DFT results

Crystal  Functional  Remark  ΦBp [eV]
Pt3Pb on amorphous HfO2  r²SCAN with HSE06 band edges  a learned potential made the glass; doubtful  3.256